Q: What does GGA-PBEsol give for the band of the O-H stretch of hydrogen-bonded OH bonded to Si (one mode per cell) at the reacting site before the step Zn-O-H* + Hf(NMe2)4 → Zn-O-Hf(NMe2)3* + HNMe2 (earlier: ZnMe2 binds at O-H and loses Me as CH4, then H2O replaces the grafted group's Me with OH, releasing CH4) on alpha-cristobalite SiO2 (101) surface carrying 4.9 × 10¹⁴ single silanols/cm² (cell covering 1.6 square nanometres)?
A: The average length of the stretching bonds is 1.033 Å.